DFT results

## Mg6PdZn (No. 139)
DFT (r2SCAN) results
ΔH_f: -0.2 eV atom⁻¹

## LaAs3O9 (No. 63)
DFT (r2SCAN) results
electron effective mass along the a axis: 0.36 m_e
effective electron mass in the c direction: 0.44 m_e
electron mass parallel to the b-axis: 0.48 m_e

## Hf6ZnGa (No. 123)
DFT (r2SCAN) results
Re(ε) at 633 nm: -3.0
optical dielectric constant (imaginary part, 633 nm): 27

## Na2InNpS4 (No. 10)
hybrid DFT (HSE06) results
theoretical E_g: 0.9 eV

## LaScP (No. 129)
DFT (r2SCAN) results
450 nm reflectance: 31 %
550 nm reflectance: 39 %
633 nm reflectance: 41 %
650 nm reflectance: 41 %

## Rb2KYF6 (No. 14)
DFT (r2SCAN) results
closest Y–F contact distance: 2.17 Å
closest K–F contact distance: 2.59 Å
closest Rb–F contact distance: 2.80 Å

## ScMg2Pd (F-43m)
DFT (r2SCAN) results
volume-normalised absorption cross-section of a small spherical particle in water over 400–700 nm: 21 μm²/μm³
volume-normalised absorption cross-section of a small spherical particle in water over 700–1350 nm: 8.3 μm²/μm³

## C4H4CdCl2N6 (C2/c)
r2SCAN+rVV10 results
shear elastic modulus: 7.5 GPa
Young modulus: 19.9 GPa
Poisson ratio: 0.32
D_calc: 2.41 g/cc
bulk modulus under hydrostatic loading: 15.8 GPa
A_U: 1.8